Relaxed structures from a DFT study of Zn on Ga's site at the Ga core of the perfect 60° dislocation in GaAs (F-43m)

They can include metastable forms and reference structures, such as a clean host or a free molecule. Learned potentials proposed many of the starting structures, and made any amorphous part.

The defect in the dipole's cell (As288Ga287Zn, charge +1), relaxed in r2SCAN:
576
Lattice="18.9511 -19.7375 -0.8986 22.6495 19.7375 0.508 0 0 16.0337" pbc="T T T"
As 24.814 -0.431 -0.233
As 23.012 -3.707 0.006
Ga 18.335 -2.876 -0.01
Ga 25.323 -2.868 0.015
Ga 23.182 -6.171 0.138
As 16.094 -3.75 0.079
As 20.643 -16.859 0.209
Ga 23.022 -16.023 0.204
As 23.189 -13.556 0.235
Ga 25.554 -12.762 0.25
As 25.608 -10.272 0.229
Ga 20.928 -9.452 0.22
As 20.873 -6.99 0.159
As 27.959 -6.918 0.206
Ga 16.268 -6.192 0.219
As 30.337 -3.429 0.191
Ga 16.109 -16.042 0.267
As 16.273 -13.585 0.329
Ga 18.576 -12.743 0.265
As 18.623 -10.285 0.266
Ga 27.955 -9.434 0.268
Ga 30.301 -5.979 0.271
Ga 14.068 -9.482 0.385
As 14.011 -7.058 0.388
Ga 11.644 -3.012 0.409
As 11.136 -0.639 0.381
As 11.785 -10.293 0.515
Ga 32.881 -2.711 0.496
Ga 9.476 -6.367 0.62
As 7.163 -7.049 0.727
As 9.471 -3.984 0.747
As 40.434 -0.436 0.659
Ga 35.876 0.434 0.699
As 33.47 -0.297 0.788
As 36.45 2.86 0.845
Ga 5.172 -2.853 0.877
Ga 1.198 0.441 1.043
Ga 32.122 3.942 1.026
Ga 34.439 7.037 0.965
As 5.708 -0.437 1.072
Ga 8.132 0.337 1.067
As 8.82 2.748 1.137
As 29.921 3.025 1.138
As 32.131 6.337 1.071
As 11.315 6.006 1.249
Ga 27.566 7.077 1.247
Ga 29.815 10.28 1.166
Ga 11.356 3.457 1.265
Ga 13.651 6.928 1.327
As 13.657 9.448 1.275
As 27.521 9.498 1.261
Ga 16.002 10.273 1.348
Ga 25.332 13.59 1.34
Ga 25.462 3.731 1.422
As 18.406 6.152 1.409
As 25.316 6.182 1.357
Ga 20.713 6.98 1.406
As 20.67 9.443 1.377
Ga 22.975 10.279 1.352
As 23.029 12.739 1.38
As 16.065 12.76 1.353
Ga 18.424 13.557 1.395
As 25.506 16.043 1.421
As 14.444 -0.537 1.544
As 16.253 2.837 1.464
As 23.216 2.858 1.512
Ga 18.558 3.686 1.495
As 18.625 16.022 1.456
Ga 20.996 16.863 1.463
As 21.358 -0.438 1.748
Ga 16.676 0.39 1.667
Ga 23.62 0.414 1.733
As 28.251 -0.372 1.772
As 19.515 -3.713 2.017
Ga 21.796 -2.88 1.98
As 26.593 -3.673 2.06
Ga 14.93 -2.922 2.065
Ga 28.925 -2.75 2.106
Zn 30.227 0.83 2.146
Ga 19.53 -16.024 2.219
Ga 22.038 -12.735 2.239
As 22.091 -10.27 2.227
Ga 24.422 -9.456 2.222
As 17.42 -7.01 2.224
As 24.383 -6.983 2.158
Ga 19.7 -6.169 2.154
Ga 26.709 -6.143 2.185
As 17.197 -16.885 2.258
As 19.708 -13.565 2.263
Ga 15.178 -12.73 2.345
As 29.119 -10.314 2.292
Ga 17.484 -9.459 2.274
As 31.477 -6.882 2.305
As 15.2 -10.295 2.376
Ga 12.871 -6.264 2.408
As 12.745 -3.85 2.394
Ga 10.638 -9.523 2.54
Ga 33.856 -6.118 2.452
As 34.022 -3.637 2.499
As 10.613 -7.124 2.598
Ga 36.454 -2.862 2.566
As 36.987 -0.433 2.674
Ga 39.355 0.416 2.668
Ga 6.075 -6.206 2.754
Ga 8.461 -3.089 2.792
As 6.161 -3.775 2.858
Ga 32.455 0.698 2.875
Ga 35.443 3.785 2.864
As 35.54 6.209 2.949
As 2.271 -0.412 3.046
As 33.171 3.052 2.993
As 9.046 -0.722 3.094
Ga 4.647 0.44 3.074
As 5.202 2.867 3.106
Ga 7.651 3.626 3.135
Ga 28.793 3.877 3.12
Ga 30.992 7.107 3.089
As 30.964 9.511 3.148
As 7.759 6.116 3.16
As 28.716 6.292 3.226
Ga 10.139 6.896 3.233
As 12.667 2.71 3.308
As 24.114 9.454 3.349
Ga 12.488 10.327 3.257
Ga 26.395 10.306 3.281
As 26.426 12.743 3.33
Ga 13.146 0.242 3.426
As 26.615 2.9 3.426
Ga 14.988 3.64 3.424
As 14.878 6.125 3.355
As 21.884 6.158 3.416
Ga 17.207 6.967 3.399
Ga 24.166 7.002 3.363
As 17.18 9.444 3.362
Ga 19.509 10.264 3.38
As 19.572 12.731 3.398
Ga 21.9 13.565 3.393
Ga 24.433 16.892 3.439
As 19.768 2.858 3.525
Ga 22.048 3.699 3.499
As 22.1 16.025 3.46
As 17.896 -0.441 3.719
Ga 20.161 0.41 3.714
Ga 27.034 0.465 3.694
As 24.803 -0.435 3.785
As 23.01 -3.709 4.016
Ga 18.336 -2.876 3.999
Ga 25.32 -2.87 4.016
Ga 23.181 -6.173 4.146
As 16.095 -3.749 4.088
As 20.642 -16.859 4.218
Ga 23.022 -16.023 4.213
As 23.189 -13.556 4.244
As 25.608 -10.272 4.237
Ga 20.928 -9.452 4.229
As 20.872 -6.991 4.168
As 27.961 -6.917 4.211
Ga 16.268 -6.191 4.228
As 30.343 -3.422 4.181
Ga 16.116 -16.038 4.274
As 16.276 -13.583 4.337
Ga 25.554 -12.761 4.258
Ga 18.578 -12.741 4.273
As 18.624 -10.284 4.275
Ga 27.956 -9.433 4.277
Ga 30.304 -5.973 4.276
Ga 14.069 -9.48 4.393
As 14.012 -7.057 4.396
Ga 11.643 -3.013 4.417
As 11.136 -0.639 4.39
As 11.786 -10.288 4.523
Ga 32.899 -2.729 4.501
Ga 9.475 -6.367 4.628
As 7.162 -7.051 4.735
As 40.427 -0.434 4.672
As 33.585 -0.329 4.746
Ga 35.951 0.431 4.699
As 9.47 -3.985 4.755
As 36.461 2.865 4.847
Ga 5.172 -2.853 4.886
Ga 32.143 3.969 5.004
Ga 34.441 7.043 4.97
As 5.708 -0.437 5.081
Ga 8.132 0.337 5.076
Ga 1.195 0.442 5.055
As 8.82 2.748 5.146
As 32.129 6.358 5.076
As 29.893 3.14 5.155
Ga 27.569 7.065 5.245
Ga 29.815 10.278 5.173
Ga 11.356 3.457 5.273
As 11.315 6.006 5.258
Ga 13.651 6.928 5.335
As 13.657 9.448 5.282
As 27.523 9.489 5.267
Ga 25.332 13.59 5.349
Ga 25.464 3.733 5.415
As 18.406 6.152 5.418
As 25.317 6.181 5.364
Ga 20.713 6.98 5.414
As 20.67 9.443 5.385
Ga 16.002 10.274 5.357
Ga 22.975 10.279 5.36
As 23.029 12.738 5.389
As 16.064 12.761 5.362
Ga 18.423 13.558 5.404
As 25.506 16.044 5.43
As 16.253 2.837 5.472
As 23.218 2.859 5.519
Ga 18.558 3.687 5.504
As 18.624 16.023 5.467
Ga 20.995 16.865 5.473
As 14.444 -0.537 5.552
Ga 16.676 0.39 5.676
Ga 23.619 0.417 5.746
As 21.358 -0.438 5.762
As 28.273 -0.357 5.76
Ga 30.302 0.883 5.906
As 19.515 -3.713 6.027
Ga 21.796 -2.88 5.99
As 26.606 -3.654 6.065
Ga 14.93 -2.921 6.073
Ga 28.954 -2.759 6.112
Ga 19.532 -16.022 6.229
Ga 22.04 -12.732 6.248
As 22.094 -10.266 6.236
Ga 24.426 -9.45 6.23
As 17.42 -7.011 6.233
As 24.39 -6.974 6.166
Ga 19.7 -6.17 6.163
Ga 26.72 -6.132 6.19
As 17.198 -16.883 6.268
As 19.71 -13.563 6.272
As 29.119 -10.315 6.301
Ga 17.483 -9.46 6.283
As 31.476 -6.883 6.312
Ga 15.177 -12.733 6.353
As 15.199 -10.297 6.384
Ga 12.871 -6.263 6.417
As 12.746 -3.85 6.402
Ga 10.639 -9.521 6.549
Ga 33.855 -6.122 6.464
As 34.02 -3.64 6.517
As 10.614 -7.122 6.607
Ga 36.453 -2.863 6.578
As 36.989 -0.433 6.706
Ga 39.358 0.417 6.692
Ga 32.572 0.7 6.742
Ga 6.075 -6.207 6.762
Ga 8.461 -3.089 6.8
As 6.161 -3.775 6.866
Ga 35.448 3.78 6.865
As 33.16 3.068 6.985
As 35.536 6.205 6.954
As 9.046 -0.722 7.103
As 2.271 -0.412 7.054
Ga 4.648 0.44 7.083
As 5.202 2.867 7.115
Ga 7.651 3.625 7.144
Ga 30.997 7.114 7.101
Ga 28.77 3.905 7.182
As 7.76 6.116 7.169
As 28.716 6.313 7.243
Ga 10.14 6.895 7.241
As 30.965 9.516 7.158
As 12.667 2.71 7.317
Ga 12.488 10.326 7.265
Ga 26.396 10.303 7.286
As 26.427 12.741 7.337
Ga 13.145 0.242 7.435
As 26.604 2.913 7.437
Ga 14.988 3.64 7.433
As 14.878 6.125 7.363
As 21.884 6.158 7.424
Ga 17.207 6.967 7.408
Ga 24.167 7.001 7.371
As 17.18 9.444 7.37
As 24.114 9.453 7.357
Ga 19.509 10.263 7.389
As 19.573 12.73 7.406
Ga 21.901 13.564 7.401
Ga 24.433 16.892 7.447
As 19.769 2.858 7.534
Ga 22.049 3.701 7.506
As 22.101 16.024 7.469
As 17.896 -0.441 7.728
Ga 20.16 0.411 7.725
Ga 27.066 0.498 7.721
As 24.836 -0.428 7.786
As 23.017 -3.703 8.024
Ga 18.336 -2.876 8.008
Ga 25.329 -2.866 8.025
As 16.095 -3.75 8.097
As 20.644 -16.858 8.227
Ga 23.023 -16.022 8.222
As 25.609 -10.271 8.245
Ga 20.93 -9.45 8.237
As 20.876 -6.988 8.176
As 27.96 -6.917 8.22
Ga 16.268 -6.192 8.236
Ga 23.185 -6.168 8.154
As 30.338 -3.432 8.198
Ga 16.113 -16.039 8.281
As 16.274 -13.583 8.345
As 23.19 -13.556 8.252
Ga 25.555 -12.761 8.267
Ga 18.578 -12.741 8.281
As 18.624 -10.284 8.283
Ga 27.956 -9.434 8.285
Ga 30.303 -5.986 8.285
Ga 14.069 -9.482 8.402
As 14.011 -7.058 8.404
Ga 11.644 -3.012 8.425
As 11.136 -0.639 8.398
As 11.785 -10.292 8.531
Ga 32.876 -2.735 8.509
Ga 9.476 -6.366 8.637
As 7.163 -7.049 8.744
As 40.436 -0.437 8.686
As 33.48 -0.31 8.745
Ga 35.896 0.439 8.705
As 9.471 -3.984 8.764
Ga 5.172 -2.853 8.894
As 36.452 2.865 8.854
Ga 32.142 3.959 9.021
Ga 34.443 7.039 8.978
As 5.708 -0.437 9.09
Ga 8.132 0.337 9.084
Ga 1.2 0.442 9.066
As 32.131 6.35 9.083
As 8.82 2.748 9.154
As 29.902 3.115 9.176
Ga 29.816 10.28 9.183
Ga 11.356 3.456 9.282
As 11.315 6.006 9.266
Ga 13.651 6.928 9.343
Ga 27.565 7.077 9.263
As 13.657 9.448 9.291
As 27.522 9.498 9.278
Ga 25.458 3.737 9.438
As 18.406 6.153 9.426
As 25.316 6.184 9.375
Ga 20.713 6.98 9.423
As 20.67 9.443 9.394
Ga 16.003 10.271 9.366
Ga 22.975 10.279 9.368
As 23.029 12.738 9.397
As 16.066 12.758 9.372
Ga 18.424 13.556 9.413
Ga 25.332 13.59 9.356
As 25.506 16.043 9.438
As 16.253 2.838 9.48
As 23.217 2.859 9.529
Ga 18.559 3.687 9.512
As 18.626 16.021 9.477
Ga 20.997 16.863 9.482
As 14.443 -0.537 9.56
Ga 16.674 0.39 9.684
Ga 23.633 0.418 9.75
As 21.369 -0.436 9.766
As 28.277 -0.357 9.79
As 19.518 -3.711 10.034
Ga 21.8 -2.878 9.998
As 26.608 -3.653 10.077
Ga 14.93 -2.921 10.082
Ga 28.957 -2.768 10.134
Ga 30.268 0.907 10.093
Ga 19.531 -16.023 10.236
As 22.094 -10.265 10.244
Ga 24.426 -9.449 10.239
As 17.421 -7.01 10.241
As 24.391 -6.973 10.175
Ga 19.702 -6.168 10.171
Ga 26.721 -6.132 10.2
As 17.195 -16.885 10.275
As 19.709 -13.563 10.28
Ga 22.039 -12.731 10.256
As 29.119 -10.314 10.309
Ga 17.485 -9.459 10.292
As 31.477 -6.884 10.322
Ga 15.179 -12.731 10.362
As 15.2 -10.295 10.392
Ga 12.871 -6.264 10.425
As 12.745 -3.85 10.411
Ga 33.855 -6.12 10.47
As 34.016 -3.636 10.521
Ga 10.64 -9.523 10.557
As 10.614 -7.123 10.615
Ga 36.449 -2.863 10.584
As 36.964 -0.43 10.7
Ga 39.345 0.417 10.69
Ga 6.075 -6.206 10.771
Ga 8.462 -3.089 10.809
Ga 32.569 0.725 10.81
As 6.161 -3.775 10.875
Ga 35.458 3.785 10.878
As 33.169 3.082 11.003
As 35.538 6.209 10.965
As 9.046 -0.722 11.111
As 2.273 -0.413 11.065
Ga 4.649 0.44 11.093
As 5.203 2.867 11.124
Ga 30.999 7.11 11.111
Ga 7.652 3.626 11.153
Ga 28.772 3.904 11.202
As 7.76 6.116 11.177
Ga 10.14 6.896 11.25
As 30.966 9.513 11.166
As 12.667 2.709 11.325
As 28.717 6.313 11.251
Ga 12.489 10.324 11.274
Ga 26.394 10.308 11.296
As 26.426 12.745 11.345
Ga 13.146 0.242 11.443
Ga 14.988 3.64 11.441
As 14.878 6.125 11.372
As 21.884 6.158 11.433
Ga 17.207 6.967 11.417
Ga 24.165 7.002 11.383
As 17.18 9.444 11.38
As 24.114 9.454 11.366
Ga 19.509 10.263 11.398
As 19.573 12.729 11.416
Ga 21.901 13.564 11.41
As 19.769 2.858 11.542
As 26.605 2.911 11.452
Ga 22.049 3.7 11.518
As 22.101 16.024 11.478
Ga 24.434 16.891 11.456
As 17.897 -0.441 11.733
Ga 20.162 0.41 11.729
As 24.828 -0.43 11.799
Ga 27.057 0.493 11.752
As 23.017 -3.704 12.033
Ga 18.336 -2.875 12.015
Ga 25.329 -2.867 12.039
As 16.095 -3.749 12.105
As 20.64 -16.859 12.235
Ga 23.021 -16.023 12.23
Ga 20.93 -9.45 12.246
As 20.876 -6.988 12.184
As 27.96 -6.916 12.23
Ga 16.269 -6.192 12.244
Ga 23.185 -6.168 12.163
As 30.34 -3.432 12.213
Ga 16.115 -16.04 12.291
As 23.189 -13.556 12.26
Ga 25.554 -12.761 12.275
Ga 18.578 -12.741 12.29
As 18.625 -10.284 12.292
As 25.608 -10.271 12.254
Ga 27.956 -9.434 12.294
Ga 30.304 -5.986 12.296
As 16.275 -13.583 12.354
Ga 14.069 -9.482 12.411
As 14.012 -7.058 12.413
Ga 11.644 -3.012 12.434
As 11.136 -0.639 12.406
As 11.785 -10.291 12.54
Ga 32.882 -2.737 12.52
Ga 9.476 -6.367 12.646
As 40.422 -0.434 12.689
Ga 35.907 0.436 12.72
As 7.163 -7.051 12.752
As 9.471 -3.985 12.772
As 33.502 -0.317 12.773
Ga 5.173 -2.853 12.902
As 36.457 2.863 12.865
Ga 32.138 3.96 13.042
Ga 34.442 7.039 12.99
As 5.711 -0.437 13.098
Ga 8.133 0.337 13.093
Ga 1.192 0.441 13.071
As 32.13 6.351 13.096
As 8.821 2.748 13.162
As 29.898 3.119 13.196
Ga 29.817 10.278 13.193
Ga 11.356 3.457 13.29
As 11.315 6.006 13.275
Ga 27.564 7.078 13.272
As 13.657 9.448 13.3
As 27.521 9.499 13.285
As 18.406 6.152 13.435
As 25.316 6.182 13.384
Ga 13.651 6.927 13.352
Ga 20.713 6.98 13.432
As 20.67 9.442 13.402
Ga 16.002 10.274 13.374
Ga 22.975 10.279 13.377
As 23.03 12.738 13.405
As 16.064 12.762 13.38
Ga 18.423 13.558 13.421
Ga 25.332 13.59 13.365
As 25.507 16.043 13.447
As 16.253 2.837 13.488
As 23.219 2.859 13.538
Ga 18.558 3.686 13.52
Ga 25.464 3.734 13.46
As 18.622 16.023 13.484
Ga 20.993 16.864 13.49
As 14.444 -0.537 13.568
Ga 16.676 0.39 13.691
As 21.36 -0.438 13.772
As 28.275 -0.352 13.813
Ga 23.622 0.417 13.761
As 19.516 -3.712 14.042
Ga 21.797 -2.879 14.006
As 26.608 -3.651 14.088
Ga 14.93 -2.921 14.09
Ga 28.957 -2.761 14.149
Ga 30.269 0.912 14.127
Ga 19.529 -16.023 14.245
Ga 24.426 -9.45 14.248
As 17.42 -7.011 14.25
As 24.391 -6.973 14.184
Ga 19.701 -6.169 14.179
Ga 26.72 -6.131 14.211
As 17.194 -16.885 14.286
As 19.709 -13.564 14.288
Ga 22.039 -12.732 14.265
As 22.094 -10.266 14.253
As 29.119 -10.315 14.318
Ga 17.484 -9.459 14.3
As 31.476 -6.884 14.333
Ga 15.178 -12.732 14.371
As 15.2 -10.295 14.401
Ga 12.871 -6.263 14.433
As 12.746 -3.85 14.419
Ga 33.853 -6.118 14.48
As 34.014 -3.634 14.536
Ga 10.64 -9.522 14.567
As 10.614 -7.123 14.624
Ga 36.447 -2.86 14.593
As 36.962 -0.429 14.72
Ga 39.341 0.417 14.703
Ga 6.075 -6.206 14.779
Ga 8.462 -3.089 14.817
Ga 32.571 0.72 14.834
As 6.161 -3.775 14.883
Ga 35.457 3.783 14.888
As 33.171 3.08 15.018
As 35.539 6.207 14.974
As 9.046 -0.722 15.12
As 2.272 -0.413 15.068
Ga 4.648 0.44 15.098
As 5.202 2.866 15.131
Ga 30.997 7.109 15.127
Ga 7.651 3.625 15.16
Ga 28.793 3.911 15.246
As 7.759 6.116 15.185
As 30.966 9.512 15.176
As 12.667 2.71 15.334
As 28.713 6.318 15.258
Ga 10.139 6.895 15.258
Ga 12.488 10.325 15.283
Ga 26.394 10.306 15.305
Ga 14.988 3.64 15.449
As 14.878 6.125 15.38
As 21.884 6.157 15.441
Ga 17.207 6.967 15.424
Ga 24.166 7.002 15.392
As 17.18 9.444 15.387
As 24.113 9.454 15.374
Ga 19.509 10.263 15.405
As 19.573 12.73 15.422
As 26.427 12.743 15.354
Ga 21.901 13.564 15.417
Ga 13.146 0.242 15.451
As 19.768 2.858 15.55
As 26.618 2.905 15.463
Ga 22.048 3.699 15.526
As 22.101 16.024 15.484
Ga 24.434 16.891 15.464
As 17.895 -0.441 15.743
Ga 20.16 0.41 15.738
Ga 27.05 0.475 15.784
